Simulation summary

Task: estimate the GGA-PBEsol result for BaPdGe3 (I4mm) (at 0.5 GPa).
Answer: DOS near E_F (about ±0.2 eV) 0.379 states/eV per atom

Q: What does r²SCAN give for Al3PAsSb (P3m1)?
A: The lowest q = 0 optical phonon frequency ν_opt (minus sign if imaginary) is 60.27 cm⁻¹, the average κ_L at 300 K is 35.15 W m⁻¹ K⁻¹, the lattice thermal conductivity perpendicular to the c axis at 300 K is 40.80 W m⁻¹ K⁻¹, the c-axis lattice thermal conductivity at 300 K is 23.84 W m⁻¹ K⁻¹ and the isotropic average of the lattice thermal conductivity tensor at 300 K in the absence of isotopic disorder is 35.58 W m⁻¹ K⁻¹.

Q: What does r²SCAN give for CdRbClBr2 (P2_1/m)?
A: The unit-cell parameter a is 8.672 Å, the b-axis lattice constant is 4.265 Å, the unit cell dimension c is 8.965 Å, the mass density is 4.005 g cm⁻³, the mean distance to the closest neighbouring atom is 2.757 Å and the angle between the a and c axes of the conventional cell is 100.5 degrees.

Task: estimate the SevenNet-0+D3(BJ) (machine-learned potential) result for InMg2AgO4 (I-42m).
Answer: stiffness matrix element C44 30.29 GPa, Voigt-Reuss-Hill Poisson ratio ν_VRH 0.395, longitudinal sound velocity v_l (polycrystalline) 5.192 km s⁻¹, shear sound speed (polycrystalline) 2.161 km s⁻¹ and Debye temperature Θ_D from the average sound velocity 301.6 K